Calculated properties

Q: What does derived from the study of a defect (r2SCAN, against HSE06's band edges), and from the study of self-trapping (r2SCAN, with the carrier's self-interaction removed) give for interstitial H in Bi3InO6 (space group R-3)?
A: The ΔE for replacing h⁺ with H⁺ is -0.69 eV.